Computed values

According to PBEsol, a substitutional Ga impurity at the Sn site in TlSnCl₃ (R3c, rhombohedral) (1 out of 6) (remark: doubtful: the moment doesn't fit the electron count, so bands are partly filled on this k-mesh) has a calculated widest gap near the Fermi level of 0.829 eV and a calculated gap between filled and empty levels of 0.000 eV.